Simulation summary

formula & system & theory & maximum retarding force on the recoiling SiF₂ fragment [eV/Å] & Δz of SiF₂ at F_max [angstrom] & ejection angle from the surface normal as the SiF₂ clears the surface [deg] & lateral KE of the ejected SiF₂ as it comes clear [eV] & kinetic energy of the SiF₂ group about its centre of mass as it comes free [eV] & slab kinetic energy as SiF₂ clears the surface [eV] \\
\hline
initially bare Si(100), with buckled dimers (p(2×2)), then modified (added HF: 5.1 per nm²) & recoil ejection of SiF2 from the surface, kick along the outward normal to the group SiF2 as a whole, which has 2 Si-Si bonds to the surface and whose Si lies 1.37 Å below the highest atom, 1.18 nm² cell at 0 K, one trajectory after a recoil of 5.607 eV & r2SCAN molecular dynamics & 3.41 & 1.08 & 10 & 0.01 & 0.13 & 1.32 \\